Task: estimate the HSE06 + one-dimensional multiphonon theory result for nitrogen at an interstitial site in 3C-SiC (net spin 1 μB at charge +2 and 0 μB at charge +1) (remark: the spin is unsure; other routes probably dominate; such values missed their lab check badly, and real capture can be far faster).
Answer: electron-capture cross section of the +2 charge state at 300 K, direct multiphonon process 9.1e-24 cm², electron-capture cross section of the +2 charge state at 150 K, direct multiphonon process 7.9e-24 cm², electron-capture cross section of the +2 charge state at 450 K, direct multiphonon process 2.1e-23 cm², Cn (300 K, direct multiphonon capture, defect charge q = +2 before capture) 1.9e-16 cm³/s, activation energy of the electron capture cross-section near 300 K, charge state +2 0.03 eV and direct MPE hole capture cross section at 300 K (initial charge +1) 2.6e-19 cm²

Task: estimate the HSE06 + one-dimensional multiphonon theory result for an aluminum–vacancy defect pair (Al(Zn)–V(Zn)) in monoclinic ZnGaInO4 (P2/m) (with its cations ordered, net spin 1 μB at charge +2 and 0 μB at charge +1) (remark: one charge is never the lowest (negative U); other routes probably dominate; such values missed their lab check badly, and real capture can be far faster).
Answer: electron-capture cross section of the +2 charge state at 300 K, direct multiphonon process 4.6e-15 cm², electron-capture cross section of the +2 charge state at 150 K, direct multiphonon process 7.4e-15 cm², electron-capture cross section of the +2 charge state at 450 K, direct multiphonon process 3.4e-15 cm², Cn (300 K, direct multiphonon capture, defect charge q = +2 before capture) 1.1e-07 cm³/s and activation energy of the electron capture cross-section near 300 K, charge state +2 -0.02 eV

Q: What does r2SCAN + one-dimensional multiphonon theory with HSE06 coupling give for C on O's site in monoclinic ZrO2 (P21/c) (on the O site with 3 Zr neighbours at a mean 2.09 Å, net spin 2 μB at charge +2 and 1 μB at charge +1, in a metastable form at charge +1) (remark: one charge is never the lowest (negative U); the spin is unsure; from an extrapolated curve; other routes probably dominate; such values missed their lab check badly, and real capture can be far faster)?
A: The electron-capture cross section of the +2 charge state at 300 K, direct multiphonon process is 1.3e-16 cm².

Task: estimate the r2SCAN + one-dimensional multiphonon theory with HSE06 coupling result for carbon at the oxygen position in ZnO (net spin 3 μB at charge +1 and 2 μB at charge 0) (remark: one charge is never the lowest (negative U); such values missed their lab check badly, and real capture can be far faster).
Answer: direct MPE hole capture cross section at 300 K (initial charge 0) 1.1e-14 cm²

Q: What does HSE06 + one-dimensional multiphonon theory give for C on O's site next to interstitial Li in alpha-quartz SiO2 (P3221) (net spin 1 μB at charge 0 and 0 μB at charge -1) (remark: such values missed their lab check badly, and real capture can be far faster)?
A: The electron-capture cross section of the 0 charge state at 300 K, direct multiphonon process is 4.6e-24 cm², the electron-capture cross section of the 0 charge state at 150 K, direct multiphonon process is 1.3e-24 cm², the electron-capture cross section of the 0 charge state at 450 K, direct multiphonon process is 2.8e-23 cm², the Cn (300 K, direct multiphonon capture, defect charge q = 0 before capture) is 7.7e-17 cm³/s and the activation energy of the electron capture cross-section near 300 K, charge state 0 is 0.09 eV.

Task: estimate the HSE06 + one-dimensional multiphonon theory result for a titanium–hydrogen defect pair (Ti(Al)–H(i)) in AlN (net spin 0 μB at charge +2 and 1 μB at charge +1, in a metastable form at charge +2) (remark: one charge is never the lowest (negative U); the pair isn't bound at some charges; such values missed their lab check badly, and real capture can be far faster).
Answer: direct MPE hole capture cross section at 300 K (initial charge +1) 4.1e-24 cm², direct MPE hole capture cross section at 450 K (initial charge +1) 3.7e-23 cm², hole capture coefficient Cp at 300 K by direct multiphonon capture, initial charge state +1 3.8e-17 cm³/s and Ea(σp) near 300 K, q = +1 before capture 0.13 eV

Task: estimate the HISS + one-dimensional multiphonon theory with HSE06 coupling result for a zinc-site vacancy in zincblende ZnS (net spin 1 μB at charge -1 and 0 μB at charge -2) (remark: one charge is never the lowest (negative U); from an extrapolated curve; other routes probably dominate; such values missed their lab check badly, and real capture can be far faster).
Answer: direct MPE hole capture cross section at 300 K (initial charge -2) 2.6e-17 cm²

Q: What does HISS + one-dimensional multiphonon theory with HSE06 coupling give for a sulfur–vacancy defect pair (S(O)–V(O)) in beta-Ga2O3 (C2/m) (on the O site with 3 Ga neighbours at a mean 1.91 Å and the O site with 4 Ga neighbours at a mean 2.01 Å, net spin 1 μB at charge +3 and 0 μB at charge +2) (remark: one charge is never the lowest (negative U); the same atoms are lower as another defect; the pair isn't bound at some charges; the host also self-traps holes; the repulsion is overstated; such values missed their lab check badly, and real capture can be far faster)?
A: The direct MPE hole capture cross section at 300 K (initial charge +2) is 2.3e-24 cm².

Task: estimate the DD-r2SCAN + one-dimensional multiphonon theory with HSE06 coupling result for As on N's site next to a vacancy of N in wurtzite GaN (P63mc) (net spin 0 μB at charge +3 and 1 μB at charge +2, in a metastable form at charge +2) (remark: one charge is never the lowest (negative U); the repulsion is overstated; such values missed their lab check badly, and real capture can be far faster).
Answer: direct MPE hole capture cross section at 300 K (initial charge +2) 2.7e-19 cm²

Q: What does DD-r2SCAN + one-dimensional multiphonon theory with HSE06 coupling give for a lanthanum–copper defect pair (La(Hf)–Cu(i)) in monoclinic HfO2 (P21/c) (net spin 1 μB at charge -1 and 0 μB at charge -2) (remark: one charge is never the lowest (negative U); from an extrapolated curve; such values missed their lab check badly, and real capture can be far faster)?
A: The electron-capture cross section of the -1 charge state at 300 K, direct multiphonon process is 2.2e-16 cm².

Task: estimate the r2SCAN + one-dimensional multiphonon theory with HSE06 coupling result for Pt on Sn's site in rutile SnO2 (P42/mnm) (net spin 1 μB at charge +1 and 0 μB at charge 0) (remark: other routes probably dominate; such values missed their lab check badly, and real capture can be far faster).
Answer: electron-capture cross section of the +1 charge state at 300 K, direct multiphonon process 9e-20 cm²

Task: estimate the DD-r2SCAN + one-dimensional multiphonon theory with HSE06 coupling result for N on As's site next to a vacancy of As in zinc-blende GaAs (F-43m) (net spin 0 μB at charge +3 and 1 μB at charge +2) (remark: one charge is never the lowest (negative U); depends on where the coupling is taken; such values missed their lab check badly, and real capture can be far faster).
Answer: direct MPE hole capture cross section at 300 K (initial charge +2) 3.4e-18 cm²

Task: estimate the r2SCAN + one-dimensional multiphonon theory with HSE06 coupling result for N on O's site in θ-Al2O3 (C2/m) (on the O site with 3 Al neighbours at a mean 1.79 Å, net spin 1 μB at charge 0 and 0 μB at charge -1, in a metastable form at charge -1) (remark: from an extrapolated curve; other routes probably dominate; such values missed their lab check badly, and real capture can be far faster).
Answer: direct MPE hole capture cross section at 300 K (initial charge -1) 5.3e-16 cm²